DFT results

## silicon nitride wet-etch step in which H2O cleaves the Si-N bond of the model cluster Si(OH)3-NHSiF3 in aqueous solution, pure water, 3 explicit water molecules added, via the associative pathway
ωB97M-V/SMD//B3LYP-D4 results
remark: this method missed its lab check; in ωB97M-V/SMD it lies below a neighboring minimum, so is no barrier from that side
Gibbs free energy of the first transition state (Si-O bond formation and 2 H transfers) relative to the separated reactants at 25 °C: 81.2 kJ mol⁻¹

## surface-hydroxylated (0001) α-Al2O3 (areal density of bridging OH = 15.3 nm⁻²), surface Al atom (bonded to 5 O; 1.4 Å below the adsorbate-free surface's top heavy atom) beside intact adsorbed BBr3, adsorbed at an areal density of 0.73/nm²
HSE06 ΔSCF on r2SCAN+rVV10 geometries results
remark: its lab check passed, but had no case like this; its calibration, in a metal, may not carry over; a bond of the surface opens
Al 2p3/2 BE (vs. E_vac of the adsorbate-free surface, one-point calibration to experiment): 77.89 eV

## InGaZnO4 (P2/m), Li on Zn's site next to N on O's site, with its cations ordered, in its lowest form at each charge
DFT-HSE06 results
remark: the pair may not be bound; the supercell may bias an open shell's anisotropy; not checked against measurements
(-1/-2) charge transition level above the VBM at -1.5% hydrostatic volume change: 2.876 eV
(-1/-2) charge transition level above the VBM at +1.5% hydrostatic volume change: 2.906 eV
thermodynamic transition level ε(-1/-2) relative to the valence band maximum under -2% biaxial strain in the (001) plane: 3.006 eV
thermodynamic transition level ε(-1/-2) relative to the valence band maximum under +2% biaxial strain in the (001) plane: 2.695 eV
defect level E(-1/-2) − Ev, uniaxially stressed along [100] to -1% strain: 2.905 eV
defect level E(-1/-2) − Ev, uniaxially stressed along [100] to +1% strain: 2.880 eV

## adsorbed Cl atom on the Si-terminated HfSi(210) surface (b < c < a)
rev-vdW-DF2 results
remark: this method missed its lab check
surface binding energy of the adsorbate, Eb (negative if bound): -4.04 eV
energy of formation from HCl(g) and H2(g): -1.76 eV

## aqueous cleavage of the Si-O bond of Si(OPO(OH)2)(OSiH3)2-OSiH3 (a cluster model of SiO2) by H3PO4, explicit solvation by 3 further H2O, 1 mol dm⁻³ etchant, associative mechanism as an alternative to the lowest route found
r2SCAN-D4/SMD//B3LYP-D4 results
remark: this method missed its lab check
Gibbs free energy of activation ΔG‡ at 25 °C for the greatest climb from the reactants or any previously reached minimum: 49.8 kJ mol⁻¹

## graphite (0001), one impact of a neutral 5 eV Ar atom, incident axis tilted 45° from the surface normal, two top-layer C atoms 1.90 and 1.47 Å off axis, slab T = 0 K, at the time step of largest force on the projectile
PBEsol on r2SCAN geometries results
remark: not checked against measurements; one trajectory, not a mean
E_pot relative to the resting slab plus the isolated projectile: 1.61 eV

## scandium-doped ZrO2 in the polar Pca2_1 phase, Sc on 6.25% of cation sites with compensating V_O on 1.56% of O sites, (111) film with εxx = εyy = 0% in the film plane, one Zr30Sc2O63 SQS supercell, homogeneous reversal, former spacer layers carrying the polarization afterwards and former polar layers acting as spacers
r2SCAN+rVV10 results
remark: this method missed its lab check; real films switch at far lower fields
forward intrinsic coercive field (maximum-slope estimate from the switching path): 8.5 MV/cm
backward intrinsic coercive field (maximum-slope estimate from the switching path): 7.3 MV/cm

## an O vacancy with added 2 H near the interface of amorphous SiO2 on amorphous InGaZnO4 (model 2), 1.3 Å into the amorphous InGaZnO4 from interface 2
DFT-r2SCAN results
remark: one site in one model; a lower structure may be missing; not checked against measurements
E_bind (>0 if bound) with respect to 2 separate H_i at 5.0 Å inside a-InGaZnO4, EF at the a-InGaZnO4 conduction-band minimum: 0.10 eV

## pair of neutral Ca and Rh atoms in vacuum, μ < 0 if Rh is δ−, lowest-energy electronic solution found
scalar-relativistic r2SCAN results
dipole moment μ at an interatomic distance of 1.2 Å: -3.38 D
dipole moment μ at an interatomic distance of 1.3 Å: -4.16 D
dipole moment μ at an interatomic distance of 1.4 Å: -4.65 D
dipole moment μ at an interatomic distance of 1.5 Å: -4.81 D
dipole moment μ at an interatomic distance of 1.6 Å: -4.64 D
dipole moment μ at an interatomic distance of 1.8 Å: -4.00 D

## clean TiN(100), reaction [C6H4N3]* + MoCl5 → Cl* + [C6H4N3]MoCl4* at a full inhibitor layer of benzotriazole (bound by benzotriazole → C6H4N3* + ½ H2; 5.0 per nm²), lateral cell area 1.78 nm², under 10 Pa of gas
transition-state theory on optB88-vdW//r2SCAN+rVV10 results
remark: not checked against measurements; a structure isn't fully relaxed; from a constrained structure, not a true saddle; its electronic state is in doubt; the adsorbed precursor is ionized, so this holds only at about one per cell; with estimated vibrations
log k (base 10, k in s⁻¹) for the surface reaction from the adsorbed state at 400 °C: -39.0

## gas-phase formation of V(CH3)Cl3 and Al(CH3)2Cl from VCl4 and Al(CH3)3 via ligand exchange
ωB97M-V//ωB97X-D3(BJ) results
ratio of the Eckart tunneling-corrected to the uncorrected rate constant for the highest TS at 100 °C: 1
ratio of the Eckart tunneling-corrected to the uncorrected rate constant for the highest TS at 200 °C: 1
ratio of the Eckart tunneling-corrected to the uncorrected rate constant for the highest TS at 300 °C: 1
ratio of the Eckart tunneling-corrected to the uncorrected rate constant for the highest TS at 400 °C: 1

## gaseous BFCl, name: chlorofluoroboron
ωB97X-D3(BJ) results
zero point energy (ZPE): 0.157 eV

## 4H-SiC (P6_3mc, no. 186), W_i defect, 4H polytype, charge +1, spin 1/2, about C3v symmetry, nucleus: W with 6 C at 2.19 to 2.31 Å and 6 Si at 2.21 to 2.55 Å, part of the defect and with the most spin
DD-PBE0 on HSE06 geometries results
spin density integrated over the atom's Voronoi cell: 0.508 electrons

## CH2CHCC/PtSi(011), Si-terminated, axes b < a < c
RPBE//rev-vdW-DF2 results
remark: the same calculation in rev-vdW-DF2 missed its lab check; the surface itself rearranges
energy of formation from CH4(g) and H2(g): 6.46 eV

## HfF4 adsorbed on the amorphous SiO2 surface carrying 4.1 OH per square nanometre, non-dissociative adsorption, θ = 0.69 nm⁻²
r2SCAN+rVV10 results
remark: one small patch, and a learned potential made the glass; the surface is metastable, as it has a lower form
deformation energy of the surface: 0.57 eV
energy cost of distorting the adsorbate from its free geometry to its adsorbed geometry: 0.83 eV
E_int between the deformed adsorbate and surface: -3.08 eV
nonlocal dispersion contribution to the adsorption energy: -0.26 eV
zero-point vibrational energy difference upon adsorption: 0.03 eV
highest harmonic wavenumber of the adsorbate: 686 cm^-1

## an isolated pair of neutral Fe and Rh atoms, lowest electronic state found, head-on collision, by centre-of-mass energy
scalar-relativistic CCSD(T) results
remark: not checked against measurements; less sure, as one determinant describes the pair poorly
apsis of the collision at 1 eV: 1.675 angstrom
apsis of the collision at 3 eV: 1.602 angstrom
apsis of the collision at 10 eV: 1.439 angstrom

## monoclinic ZrO2 (P21/c), Cl on O's site next to Ge on Zr's site, charge +1, on the O site with 3 Zr at 2.05 to 2.16 Å, atom: Cl with 1 Ge at 2.32 Å, 2 Zr at 2.50 to 2.53 Å and 8 O at 2.70 to 2.99 Å, part of the defect
r2SCAN ΔSCF results
remark: such values missed their lab check, which had only other elements
Cl 2p XPS chemical shift vs. Cl on the O site (q = +1): -0.08 eV
Cl 2p initial-state CLS vs. Cl_O (q = +1): -0.02 eV
final-state relaxation contribution to the Cl 2p BE shift (reference: Cl on the O sublattice at charge +1): -0.06 eV

## AlN, Si_i defect, in the q = +2 charge state
HSE06 (partly with r2SCAN force constants) + T-matrix results
remark: not checked against measurements; the defect's scattering is probably a little low; a weak resonance can come from the cell's size; rough, as a distortion around the defect is nearly unstable
frequency of resonant phonon scattering: 2.1 THz

## reaction CH3C(CH2)C(CH3)CH3* → dmbd* + H* on Ru(10-11), dmbd: 2,3-dimethylbutadiene
harmonic transition-state theory on rev-vdW-DF2 results
remark: this method missed its lab check on barriers
log10(k1/s⁻¹), forward step, T = 200 °C: 12.1
log10(k1/s⁻¹), forward step, T = 300 °C: 12.1
log10(k1/s⁻¹), forward step, T = 400 °C: 12.1
log10 of the reverse reaction rate per site in s⁻¹ at unit coverages and 300 °C: 6.1

## ordered In0.75Al0.25As (P-43m, no. 215), Na_In defect, ordered alloy
DFT-HSE06 results
remark: spin-orbit coupling matters here, and is left out; may be too deep; a charge may not be stable
acceptor ionization energy (-/0): 0.41 eV
transition level ε(-/0) measured down from the CBM: 0.63 eV
transition level ε(2-/-) measured from the VBM: 0.47 eV
transition level ε(2-/-) measured down from the CBM: 0.56 eV

## pristine Cu(111), tricarbonyl(trimethylenemethane)ruthenium adsorbed on a full inhibitor layer of aniline (bound by aniline → C6H6N* + ½ H2; 5.4 per nm²), less one molecule per cell,, lateral cell area: 1.48 nm²
r2SCAN+rVV10 results
shortest distance from the molecule's C to an inhibitor's H: 2.69 angstrom
z(Ru, precursor) − z(top heavy atom, undisturbed layer): 3.5 angstrom
q_Bader of the adsorbed molecule: -0.02 e

## WSi2 (I4/mmm, no. 139), unsupported nanowire of diameter 0.95 nm with its axis along [110], made, W8Si16 per period, 24 atoms in total
PBEsol + non-self-consistent spin-orbit coupling on rescaled r2SCAN geometries results
remark: partly reconstructed from the ideal cut
DOS at EF: 0.365 states/(eV atom)

## AlMe2Cl adsorbed on β-Si3N4(0001) with 6.0 Si-H and 6.0 NH per nm², non-dissociative adsorption, θ = 0.67 nm⁻²
rev-vdW-DF2//r2SCAN+rVV10 results
remark: not checked against measurements
E_ads (vs. ½ [AlMe2Cl]2): -0.38 eV

## pristine W(110), reaction triazole → C2H2N3* + H* (by C-H scission; triazole = 1,2,4-triazole), lateral cell area 1.13 nm², under 10 Pa of gas
transition-state theory on rev-vdW-DF2//r2SCAN+rVV10 results
remark: this method missed its lab check on sticking probabilities; a higher saddle may lie on the way; an upper limit; no saddle was found
base-10 logarithm of the reactive sticking coefficient, 250 °C: 0.0

## Ge–N bond scission by HCl(aq) in the Ge(OH)3-NHGe(OH)3 cluster model of an oxidized Ge nitride surface, 3 additional explicit water molecules, 1 M preassociated etchant, associative pathway
ωB97M-V/C-PCM//B3LYP-D4 results
remark: this method missed its lab check
Gibbs free energy of activation ΔG‡ at 25 °C for the greatest climb from the reactants or any previously reached minimum: 25.6 kJ mol⁻¹
lg(k/s⁻¹) per bond from Eyring theory at 25 °C and c(preassociated etchant) = 1 mol/L: 8.3

## amorphous oxide with a metal composition of In:Ga:Zn = 5:1:3, O atom (bonded to 2 In and 2 Zn at 1.91 to 2.17 Å), quenched, defect-free, sample ID 4
DFT-r2SCAN results
remark: such values missed their lab check; a learned potential made the glass
NQCC C_Q for ¹⁷O: 1.99 MHz
EFG tensor asymmetry: 0.37

## cation-deficient wurtzite ZnO with 2.08% of cation sites vacant to compensate La on 4.17% of cation sites, unstressed single-domain crystal, disorder represented by a single Zn45La2O48 quasirandom cell
DFT-HSE06 results
remark: not checked against measurements
stress-form piezoelectric constant (e33): 1.17 C/m2
stress-form piezoelectric constant (e31): -0.50 C/m2
stress-form piezoelectric constant (e15): -0.43 C/m2
e31,eff of a substrate-clamped thin film: -1.05 C/m2

## (110)-oriented germanium in which every top surface atom carries one H atom, etch step (*Ge)(*GeH)2GeF + H2O(g) → (*Ge)(*GeH)GeF(OH) + *GeH2 (H2O breaking the Ge-Ge chain bond), periodic slab with a lateral area of 1.36 nm²
HSE06-D3(BJ)//r2SCAN+rVV10 results
remark: not checked against measurements
reactant adsorption energy (negative if bound): -0.28 eV
E_rxn (product minus isolated reactants): 0.84 eV

## tetragonal GeO2, v_Ge defect, charge -1, spin 1/2, about Cs symmetry, nucleus: O with 1 O at 1.33 Å, part of the defect and with the most spin
DD-PBE0 on HSE06 geometries results
remark: the state is in doubt
isotropic hyperfine interaction with the oxygen-17 nucleus: -55.9 MHz
axial component of the ¹⁷O hyperfine tensor, (A∥ − A_iso)/2: -133 MHz
¹⁷O NQCC: 20.1 MHz
spin density integrated over the atom's Voronoi cell: 0.750 electrons

## P-4m2 phase of Si3Ge in which gallium substitutes for 4.17% of the silicon atoms (1.5×10²¹ dopants per cm³), ordered alloy, periodic array of neutral dopants, site beside 2 Si and 2 Ge, at the undoped r2SCAN lattice, site symmetry mm2, no spin-orbit coupling
TASK on r2SCAN geometries results
remark: the same calculation in HSE06 missed its lab check; another form is close in energy, and other methods may prefer it
m*_opt (holes): 0.340 mₑ
bare plasma frequency ωp: 2.47 eV

## near-interface oxygen vacancy in a-Al2O3/a-InGaZn4O7, d = 2.2 Å from interface 1 into a-InGaZn4O7, local coordination 4 × Zn
HISS results
remark: one site in one model; a metastable level in HSE06; the glass itself may hold the carrier; a lower structure may be missing; the same calculation in HSE06 missed its lab check
(+2/+1) charge transition level above the VBM of amorphous InGaZn4O7: 2.85 eV

## amorphous In-Ga oxide (In:Ga = 1:5), Ga atom (bonded to 5 O at 1.89 to 2.14 Å), defect-free, quenched sample 2
LAK on r2SCAN geometries results
remark: such values missed their lab check; a learned potential made the glass
gallium-71 quadrupolar coupling C_Q: -20.6 MHz